Computed values

Task: estimate the r2SCAN+U result for LaW4O12 [Im-3m].
Answer: V/N 13.5 Å³/atom

Q: What does hybrid DFT (HSE06) give for CaB2C2 [I4/mcm]?
A: The V/N is 10.6 Å³/atom.